Q: What does GGA-PBEsol give for NiPtFe4 (110) (#47) (film thickness 4.2 Å)?
A: The mean distance to the nearest neighbour is 2.393 Å, the distance between the film's outermost nuclei is 2.132 Å and the shortest distance between two atoms is 2.351 Å.